First-principles data

* Ta3W4N7 (space group P-6m2), C substituting for N (site 4 of 4), 14.3% C: r²SCAN+SOC electronic DOS in a window of about ±0.4 eV centered on the Fermi energy 0.322 states/eV per atom